Calculated properties

cubic CaAgRhH6 (calcium silver rhodium hydride) (space group F-43m), Na_Ca defect, 1 out of 8 | r2SCAN0 | calculated energy separation between the highest filled and lowest empty states 0.000 eV